Calculated properties

At the DD-PBE0 on HSE06 geometries level, the Ta_Hf–La_Hf complex in ferroelectric orthorhombic hafnium dioxide (charge -1, spin 1/2, about C1 symmetry, nucleus: Hf with 7 O at 2.04 to 2.24 Å, 3.51 Å from the atom with the most spin) (remark: the electron may be partly the host's own) shows a site spin magnetisation (Voronoi-cell integration) of 0.004 electrons.

According to HSE, the O_i–Cl_O complex in alpha-aluminium oxide (charge 0, spin 1/2, about C1 symmetry, nucleus: O with 3 Al at 1.84 to 1.95 Å and 1 O at 1.86 Å, part of the defect and with the most spin) (remark: this charge is never the stable one) has a ¹⁷O A-tensor eigenvalue of smallest magnitude of 20.7 MHz, a ¹⁷O principal hyperfine coupling constant (middle by magnitude) of 21.2 MHz, a ¹⁷O A-tensor eigenvalue of largest magnitude of -236 MHz and a core spin-polarisation contribution to A_iso(¹⁷O) of 72.4 MHz.

At the HSE level, oxygen vacancy with incorporated fluorine near the interface between amorphous Al2O3 and the amorphous SiO2 beneath it (5.2 Å into the amorphous Al2O3 from interface 1) (remark: one site in one model) shows a net spin magnetic moment in charge state 0 of 1 μ_B, a distance from the F atom to its nearest bonded neighbor, Al, in the 0 charge state of 1.862 angstrom, an intrinsic atomic orbital (IAO) partial charge of F in charge state 0 of -0.49 e and a max. Hirshfeld spin per atom (Al, q = 0) of 0.27 μ_B.

According to r2SCAN-D4/SMD//B3LYP-D4, the conversion of H2O and GeH2F(SiH3) to GeH2F(OH) and SiH4 in an aqueous medium (undissociated molecules at 1 mol/L in pure water, no explicit solvent) (remark: checked against only a few measurements) has a reaction Gibbs energy ΔrG at 25 °C of -33.3 kJ/mol.

According to LAK + Landauer transport, zinc at a coherent Σ3 (111)[1-10] twin boundary in face-centered cubic iridium (substituting for Ir, 3.12 solute atoms per nm²) (remark: the same calculation in r2SCAN missed its lab check on pure metals' clean boundaries; may not be converged) has a solute contribution to the specific grain boundary resistance of 0.267 fΩ m², an area-specific resistance of 0.366 fΩ m², a mean electron reflection probability of 40.5 % and a Landauer conductance divided by cross-sectional area of 1.105 ×10¹⁵ S/m².

At the RPBE//r2SCAN+rVV10 level, the etch step O2(g) → 2 O (each on 2 Ru) (O2 breaking its O-O bond) on clean Ru(10-10) surface (0.92 nm² cell) (remark: not checked against measurements; its electronic state is in doubt; r2SCAN+rVV10's magnetism here may be an artefact) shows an adsorption energy of the reactant in the initial state, negative when bound of -2.18 eV and a ΔE_rxn (separated reactants → product) of -4.90 eV.

At the r2SCAN+rVV10 level, aniline adsorbed on clean Au(111) (coverage 0.86 per nm², intact) (remark: the real surface's reconstruction is left out) shows a shortest interfacial N-Au bond, adsorbate N to substrate Au of 2.60 angstrom.

According to GGA-PBEsol, the band of the skeletal bend at C bonded to three C and N (mixed with the motion of the slab's own bonds; the lower in wavenumber of 2 such; 3 modes per cell) at the reacting site after the step Si-H* + Mo(NtBu)2(NMe2)2 → Si-Mo(NtBu)2(NMe2)* + HNMe2 on H-terminated Si(100)-(2×1) (one H per dimer atom) (1.2 nm² cell) (remark: the product may have lower forms) has an intensity-weighted mean harmonic frequency of 351 1/cm.

At the r²SCAN level, an O atom (bonded to 1 In and 2 Ga; 2.97 Å from the defect) at an O vacancy (charge 0; the missing O was bonded to 2 In and 1 Ga; nearest metals In at 1.6 Å, Ga at 1.8 Å, In at 2.7 Å, Ga at 3.0 Å and Ga at 3.3 Å) in a-In-Ga-O (cation ratio In:Ga = 1:2) (remark: such values missed their lab check; a learned potential made the glass) shows an oxygen-17 quadrupolar coupling C_Q of 5.77 MHz and an electric-field-gradient (EFG) asymmetry η of 0.12.

According to r2SCAN+rVV10, initially bare tetragonal SrTiO3(001), TiO2-ended, after replacing 2.5 O per nm² by 2 Cl each (1.21 nm² cell) (remark: from a provisional projection) has an ICOHP_avg,before of retained Ti–O back bonds for surface Ti that ends up bonded to 1 added Cl of -4.93 eV and a ⟨ICOHP⟩ of intact Ti–O backbonds, after modification, surface Ti with 1 added Cl of -4.74 eV.

According to DFT-LDA, polar o-ZrO2 with 6.25% of the cations replaced by Sr and 3.12% of the O sites left vacant as compensation ((001) film at 0% biaxial strain, one quasi-random Zr30Sr2O62 cell, uniform polarization reversal with oxygen crossing the cation planes, through Pbcm) (remark: the same calculation in r2SCAN+rVV10 missed its lab check; real films switch at far lower fields) has an Ec,int from the path's maximum slope, forward direction of 16.0 MV/cm and an intrinsic switching field from the maximum slope of the energy path, backward of 16.0 MV/cm.

According to r²SCAN, the V_As–O_As complex in cubic gallium(III) arsenide (net spin 0 μB at charge 0 and 1 μB at charge -1) (remark: one charge is never the lowest (negative U); the same atoms are lower as another defect) has a mass-weighted atomic displacement between the relaxed 0 and -1 charge states of 4.11 amu^½ Å and a peak atomic displacement for the 0/-1 charge-state pair of 0.41 angstrom.

At the r²SCAN level, the As-for-Si substitution in the near-interface region of SiO2 on polar-oriented 4H-SiC (2.5 Å into the amorphous SiO2 from interface 2, the C face, (000-1), of 4H-SiC against SiO2, at a site bonded to 1 C + 3 O) (remark: one site in one model; shallow levels aren't counted; its depth differs with its charge) shows a thermodynamically stable charge state with EF at the 4H-SiC valence band maximum of 1 e and a thermodynamically stable charge state with the Fermi level at the 4H-SiC CBM of -1 e.

According to r²SCAN, niobium disilicide (NbSi2) (P6222) (C40 structure, in shear on (11-20) along [0001], other stresses relaxed) has a G (small strain) of 146 GPa.

At the binary-encounter-Bethe (BEB) theory on Hartree-Fock orbitals with an ωB97M-V threshold level, gaseous IrMeF (name: fluoro(methyl)iridium) (remark: not checked against measurements; a ground state's spin is unsure) shows a total cross section for ionization by electron impact at 10 eV of 0.0451 Å², a total cross section for ionization by electron impact at 12 eV of 0.371 Å² and a total cross section for ionization by electron impact at 15 eV of 1.29 Å².

At the r2SCAN ΔSCF on r2SCAN+rVV10 geometries level, a C atom (bonded to 3 H and N; one of 4 alike) of intact adsorbed SiMe2(NMe2)2 on clean anatase TiO2(101) (coverage 0.86 per nm²) (remark: not checked against measurements) shows a C 1s BE shift referenced to C attached to 3 H and one N in BDMADMS vapor of -0.20 eV, an initial-state contribution to ΔEB(C 1s), referenced to the C site with one N and 3 H neighbors in Si(CH3)2[N(CH3)2]2(g) of 1.13 eV and a C 1s core-level shift due to final-state relaxation (reference: carbon attached to 3 H and one N in an isolated SiMe2(NMe2)2 molecule) of -1.33 eV.

At the LAK on r2SCAN geometries level, an In atom (bonded to 5 O at 2.11 to 2.20 Å) in amorphous In-Ga oxide (In:Ga = 1:5) (defect-free, quenched sample 7) (remark: such values missed their lab check, which had only other elements; a learned potential made the glass) shows a ¹¹⁵In nuclear quadrupole coupling constant (C_Q) of 135 MHz.

At the RPBE level, Mo at the Σ9 (221)[1-10] symmetric tilt grain boundary in fcc Rh (one solute atom per 0.87 nm²) (remark: the same calculation in r2SCAN missed its lab check) shows a segregation energy at the most stable site, relative to a substitutional site in bulk Rh (negative = favorable segregation) of -0.15 eV.

According to GGA-PBEsol, diffusion of tin along the Σ3 (111)[1-10] symmetrical tilt grain boundary in body-centered cubic molybdenum (remark: the same calculation in r2SCAN missed its lab check) has a relative stability of substitutional Sn (energy above the lowest-energy Sn state there) of 0.00 eV, an E(Sn_Mo + V_Mo pair) − E(most stable Sn state there) of 0.90 eV and a relative energy of the Sn interstitial or interstitialcy, referenced to the most stable Sn state there of 1.09 eV.

According to ωB97M-V//r2SCAN+rVV10, WF6/β-Si3N4(0001) with 6.0 Cl nm⁻² and 6.0 NH nm⁻² (coverage 0.67 per nm², intact) (remark: not checked against measurements; at best metastable, as a reacted form is lower in r2SCAN+rVV10) has an adsorption energy (negative if bound) of -0.24 eV.

At the LAK on r2SCAN geometries level, an O atom (bonded to 3 In and 1 Ga at 1.86 to 2.32 Å) in a-InGaZnO (In:Ga:Zn = 2:3:1) (defect-free, quenched sample 8) (remark: such values missed their lab check; a learned potential made the glass) shows an oxygen-17 quadrupolar coupling C_Q of 2.07 MHz.

At the rev-vdW-DF2 + harmonic transition-state theory level, outward diffusion of F at the Si-terminated C49-TiSi2(021) surface (axes a < c < b, 1.2 F atoms/nm², from its most stable site 2.37 to 4.73 Å deep to that up to 2.37 Å deep) (remark: not checked against measurements; the real surface would probably be partly covered by its own adatoms; metastable, as a structure with a displaced host atom lies lower; a lower route may have been missed; almost no barrier, so only a formal rate) shows a log₁₀(k/s⁻¹) at 200 °C of 12.7, a log₁₀(k/s⁻¹) at 300 °C of 12.7 and a log₁₀(k/s⁻¹) at 400 °C of 12.7.

At the rev-vdW-DF2 level, the bond scission of adsorbed CH3NC(CH3)NCH that gives CH3NC(CH3)N* and CH* on the Al-terminated (100) surface of NiAl (remark: this method missed its lab check) shows a forward activation barrier from the adsorbed reactant of 0.63 eV.

At the r2SCAN+rVV10 level, the etch step *GaCl + HCl(g) → *GaCl-Cl + H (on 1 P), where Cl is shared with Ga (HCl splitting its H-Cl bond; once the site has reacted with 1 HCl) on bare (110) facet of GaP (1.25 nm² cell) shows a ZPVE correction to the adsorption energy before reaction of 0.04 eV and a zero-point energy correction to the reaction energy, from separated reactants to product of 0.08 eV.